Calculated properties

[DFT (r2SCAN)] tetragonal ZrNbGe2As2 in P4mm: density of states within about 0.2 eV of the Fermi level = 0.244 states/eV per atom, shear modulus (Hill average) = 82.47 GPa, Young's modulus (Hill average) = 204.7 GPa, elastic constant C11 = 245.7 GPa, elastic constant C12 = 75.22 GPa, elastic constant C13 = 64.65 GPa
[optPBE-vdW] monoclinic HgIn4SeTe2 in P2/m: density of states within about 0.2 eV of the Fermi level = 0.411 states/eV per atom
[vdW-DF-C09] LaSeCl in F-43m (remark: doubtful): hole mass (harmonic mean over directions) = 0.806 m_e
[DFT (r2SCAN)] rhombohedral Mo3NbZr2 in R-3m: density = 8.333 g/cm³, mean distance to the nearest neighbour = 2.851 Å, lattice constant a = 5.378 Å, lattice constant c = 13.44 Å, mean distance from the Zr site to its 16 nearest neighbours = 3.210 Å
[HSE06+D3] rhombohedral CdSiS3 in R-3, in the ZnSiS3 lattice: mean distance to the nearest neighbour = 2.305 Å, mean distance from the Cd site to its 3 nearest neighbours = 2.497 Å
[vdW-DF-cx] hexagonal ZnS: calculated band gap = 2.32 eV [experiment: band gap 3.91 eV (2H, 2 K, gap at Gamma)]
[r²SCAN+SOC] ScTiRh in P-62m: density of states within about 0.2 eV of the Fermi level = 1.147 states/eV per atom
[DFT (r2SCAN)] In5Ga2P5As2 in R3m, at 3 GPa: lattice constant a = 4.070 Å, lattice constant c = 70.07 Å, density = 5.045 g/cm³, mean distance to the nearest neighbour = 2.454 Å
[WC] Al2BP2As in P3m1: volume = 18.2 Å³ per atom
[DFT (r2SCAN)] trigonal CaSWO6 in P3: shear modulus (Hill average) = 27.33 GPa, Young's modulus (Hill average) = 71.05 GPa, elastic constant C11 = 114.0 GPa, elastic constant C12 = 57.09 GPa, elastic constant C13 = 39.80 GPa
[DFT (PBEsol)] trigonal AlInBP3 in P3m1: volume = 18.9 Å³ per atom
[hybrid DFT (HSE06)] tetragonal VZnAgO4 in I-4, (100) in-plane biaxial strain of +0.8%: calculated band gap = 3.98 eV
[hybrid DFT (HSE06)] MgAg2SiSe4 in I-42m: density = 4.777 g/cm³, mean distance to the nearest neighbour = 2.421 Å, lattice constant a = 5.781 Å, lattice constant c = 12.15 Å, mean distance from Ag to its 4 nearest neighbours = 2.656 Å
[GFN1-xTB (tight binding)] Ru2O3 in R-3c: volume = 11.2 Å³ per atom
[DFT (PBEsol)] MgCu2SiS2Se2 in C2 (remark: doubtful): static permittivity = 10.0
[DFT (PBEsol)] tetragonal LaCaS2 in P4/mmm: resistivity times mean free path, ρλ (mean over directions) = 18.98 10⁻¹⁶ Ω m², resistivity times mean free path, ρλ (in the basal plane) = 18.20 10⁻¹⁶ Ω m², resistivity times mean free path, ρλ (along c) = 20.77 10⁻¹⁶ Ω m², Poisson's ratio (Hill average) = 0.257, longitudinal speed of sound in a polycrystal = 5.616 km/s, transverse speed of sound in a polycrystal = 3.211 km/s
[DFT (r2SCAN)] trigonal B3N2As in P3m1, under 6 GPa: change in volume = -2.392 %
[hybrid DFT (HSE06)] rhombohedral Cd5SSe3Te in R3m, under 4 GPa (remark: without LO-TO splitting): top optical phonon = 300 cm⁻¹
[DFT (r2SCAN)] tetragonal SnInAu2Ba in I-4m2: resistivity times mean free path, ρλ (along c) = 29.88 10⁻¹⁶ Ω m²
[DFT (r2SCAN)] CsRbIn2Cl6 in Cm: calculated smallest direct gap = 3.586 eV
[MACE-MPA-0 (machine-learned potential)] trigonal MoTiNb4 in P-3m1: volume = 17.5 Å³ per atom
[DFT (PBEsol)] tetragonal SnCd2GeAs4 in I-4: lowest optical phonon at the zone centre (negative if imaginary) = 40.51 cm⁻¹, mean lattice thermal conductivity at 300 K = 6.562 W/(m K), lattice thermal conductivity across the c axis at 300 K = 6.798 W/(m K), lattice thermal conductivity along the c axis at 300 K = 6.089 W/(m K), mean lattice thermal conductivity at 300 K with a single isotope of each element = 6.641 W/(m K)
[hybrid DFT (HSE06)] hexagonal Sc2N in P63mc: density of states within about 0.2 eV of the Fermi level = 0.530 states/eV per atom
[DFT (LDA)] tetragonal PbO2 in I4/m: calculated band gap = 0.46 eV [experiment: PbO2 (β, P42/mnm): optical gap 1.7 eV]
[r²SCAN+rVV10] monoclinic MoTaHf2S4Se4 in C2/m (remark: not the ground state): density of states within about 0.4 eV of the Fermi level = 0.229 states/eV per atom, spin polarisation near the Fermi level = 28.02 %, largest spin moment on one atom = 1.942 μB
[GFN1-xTB (tight binding)] orthorhombic ordered Ge0.75Si0.25 in Pmma, (010) in-plane biaxial strain of -3%: calculated band gap = 0.00 eV
[DFT (PBEsol)] rhombohedral InScSSe in R3m: lattice constant a = 3.753 Å, lattice constant c = 22.61 Å, density = 4.891 g/cm³, mean distance to the nearest neighbour = 2.732 Å
[DFT (r2SCAN)] cubic perovskite MgCsCl3: lowest optical phonon at the zone centre (negative if imaginary) = 85.15 cm⁻¹, mean lattice thermal conductivity at 300 K = 1.763 W/(m K), mean lattice thermal conductivity at 300 K with a single isotope of each element = 1.789 W/(m K)
[DFT (r2SCAN)] Ga4AlP5 in I-4: lowest optical phonon at the zone centre (negative if imaginary) = 120.4 cm⁻¹, mean lattice thermal conductivity at 300 K = 57.64 W/(m K), lattice thermal conductivity across the c axis at 300 K = 57.34 W/(m K), lattice thermal conductivity along the c axis at 300 K = 58.24 W/(m K), mean lattice thermal conductivity at 300 K with a single isotope of each element = 59.34 W/(m K)
[MS0] C40 VSi2 in P6222, (11-20) in-plane biaxial strain of +2%: calculated band gap = 0.00 eV [experiment: unstrained VSi2 (P6222): band gap 0 eV (a metal, no gap)]
[HSE06+D3] InSe in C2/m, -3% uniaxial strain along [001]: lowest optical phonon at the zone centre (negative if imaginary) = 65.83 cm⁻¹
[MN15] monoclinic KSeO2F in P21/m, uniaxial [100] strain of +0.8%: calculated smallest direct gap = 7.207 eV